AgAl3 in P-6m2 was studied in PBEsol, where its density of states within about 0.2 eV of the Fermi energy equals 0.371 states/eV per atom. Within PBE, ScTaPt2 intermetallic in Amm2 is found to have a density of states within about 0.2 eV of the Fermi energy of 0.619 states/eV per atom and an average v_F of 3.342 10⁵ m/s. A (11-20) surface slab of strontium silicide (SrSi2) (~10 Å thick) was studied in PBE (remark: doubtful), where its density of states within about 0.2 eV of the Fermi energy equals 0.254 states/eV per atom. Within PBE, the (10-10) surface of PdCo2 in P-3m1 (11.4 Å film) is found to have a density of states within about 0.2 eV of the Fermi energy of 1.093 states/eV per atom, a spin polarization ratio near the Fermi energy of -74.26 % and a maximum spin magnetic moment on a single atom of 1.963 μB. A (110) surface slab of CaAu2Cd intermetallic (~7 Å thick) was studied in optB86b-vdW (remark: doubtful), where its density of states within about 0.2 eV of the Fermi energy equals 0.426 states/eV per atom. The (111) surface of La3Mg intermetallic in Pm-3m (t_film = 8.7 Å) was studied in PBE, where its density of states within about 0.2 eV of the Fermi energy equals 1.362 states/eV per atom. The (110) surface of rock salt InN (t_film = 21.4 Å) was studied in r²SCAN, where its density of states within about 0.2 eV of the Fermi energy equals 0.066 states/eV per atom. Within PBE, the (100) surface of Pt2GeSi in Pmma (7.5 Å film) is found to have a density of states within about 0.2 eV of the Fermi energy of 0.303 states/eV per atom. Within r²SCAN, the (11-20) surface of IrCu intermetallic in R-3m (t_film = 5.3 Å) is found to have a density of states within about 0.2 eV of the Fermi energy of 1.100 states/eV per atom. AuGa in Pnma was studied in r²SCAN, where its density of states within about 0.2 eV of the Fermi energy equals 0.240 states/eV per atom. Within PBEsol+SOC, hcp Cd in P6_3/mmc is found to have a density of states within about 0.2 eV of the Fermi energy of 0.215 states/eV per atom and an average v_F of 14.29 10⁵ m/s. Within r²SCAN, the (11-20) surface of WC-type NbN (t_film = 8.8 Å) is found to have a density of states within about 0.2 eV of the Fermi energy of 0.519 states/eV per atom. The (001) surface of MnP-type PdGe in Pnma (t_film = 6.3 Å) was studied in PBEsol, where its density of states within about 0.2 eV of the Fermi energy equals 0.520 states/eV per atom. Within LDA, the (111) surface of L12 PdPt3 (t_film = 11.4 Å) (remark: doubtful) is found to have a density of states within about 0.2 eV of the Fermi energy of 1.923 states/eV per atom. Within PBE, the (010) surface of Ta2Mo3 in Fmmm (9.2 Å film) (remark: doubtful) is found to have a density of states within about 0.2 eV of the Fermi energy of 0.765 states/eV per atom. A (111) surface slab of Rh (around 11 angstroms thick, outermost rhodium swapped out for platinum) was studied in PBE, where its density of states within about 0.2 eV of the Fermi energy equals 1.316 states/eV per atom. The (100) surface of tantalum vanadium carbide (Ta2VC3) in Immm (t_film = 9.2 Å) was studied in r²SCAN, where its density of states within about 0.2 eV of the Fermi energy equals 0.397 states/eV per atom. Within PBE, the (110) surface of CsCl-type MgPd in Pm-3m (t_film = 4.5 Å) is found to have a density of states within about 0.2 eV of the Fermi energy of 0.354 states/eV per atom. The (11-20) surface of TaRu in R-3m (4.4 Å film) was studied in LDA, where its density of states within about 0.2 eV of the Fermi energy equals 1.169 states/eV per atom. Within PBEsol, hafnium niobium nitride (Hf2NbN3) in Immm is found to have a density of states within about 0.2 eV of the Fermi energy of 0.313 states/eV per atom. Nb4CrN5 in I4/mmm was studied in PBEsol (remark: not the ground state; doubtful), where its density of states within about 0.2 eV of the Fermi energy equals 0.451 states/eV per atom. The (001) surface of C49-TiSi2 (t_film = 5.3 Å) was studied in PW91, where its density of states within about 0.2 eV of the Fermi energy equals 0.514 states/eV per atom. Within revPBE, the (111) surface of fluorite-type PtAl2 in Fm-3m (t_film = 10.2 Å) (remark: doubtful) is found to have a density of states within about 0.2 eV of the Fermi energy of 0.406 states/eV per atom. Within PBE, Fe6AlAsN2 in I-42m is found to have a density of states within about 0.2 eV of the Fermi energy of 0.615 states/eV per atom, a spin polarization ratio near the Fermi energy of 14.65 % and a maximum spin magnetic moment on a single atom of 1.604 μB. Within PBEsol, the (100) surface of strontium copper oxide (Sr2CuO3) in Immm (t_film = 7.1 Å) is found to have a density of states within about 0.2 eV of the Fermi energy of 0.152 states/eV per atom. A (100) film of WMoSi4 (about 8 Å thick ({001} on the underlying tetragonal axes)) was studied in PBE, where its density of states within about 0.2 eV of the Fermi energy equals 0.559 states/eV per atom. The (110) surface of rock salt YBi (t_film = 8.8 Å) was studied in PBEsol, where its density of states within about 0.2 eV of the Fermi energy equals 0.304 states/eV per atom. Within PBEsol, the (110) surface of RhPtAl2 intermetallic in P4/mmm (t_film = 8.8 Å) is found to have a density of states within about 0.2 eV of the Fermi energy of 0.326 states/eV per atom. Within r²SCAN, a two-dimensional (2D) nanosheet of 6R-TaS2 (4-layer-thick film) is found to have a density of states within about 0.2 eV of the Fermi energy of 0.552 states/eV per atom. Within PBE, zirconium nitride (ZrN) in P6_3/mmc is found to have a density of states within about 0.2 eV of the Fermi energy of 0.368 states/eV per atom and an average v_F of 4.637 10⁵ m/s. Within PBEsol, copper oxide (CuO) in P4_2/mmc is found to have a density of states within about 0.2 eV of the Fermi energy of 0.557 states/eV per atom and an average v_F of 2.983 10⁵ m/s. The (001) surface of PdNi5 intermetallic in P2/m (t_film = 6.1 Å) was studied in PBEsol, where its density of states within about 0.2 eV of the Fermi energy equals 1.912 states/eV per atom, its spin polarization ratio near the Fermi energy equals -83.95 % and its maximum spin magnetic moment on a single atom equals 0.744 μB.